DFT results

Q: What does DFT-PBEsol give for Sn substituting for As (next to 4 Ga) in InGaAsSb in P-4m2 (1 in 8)?
A: The ΔE_sub is 0.70 eV.